Formula, Space group, Method, Bulk elastic modulus [GPa]
Mg-Co-Ni-Sn compound MgCoNiSn, F-43m, DFT-r2SCAN, 119
Pr4N2Se3, C2/c, DFT-r2SCAN, 69
Co-Pd compound Co5Pd, C2/m, DFT-r2SCAN, 198
scandium zirconium antimonide (Sc2ZrSb3), I4/mmm, r2SCAN+rVV10, 82
1T-NbTe2, -, r2SCAN+rVV10, 34
Ag3SiP7, P21/m, DFT-r2SCAN, 80
La6Bi5Sb, C2/m, r2SCAN+rVV10, 54
MnRhIrPt, Pmmm, DFT-r2SCAN, 245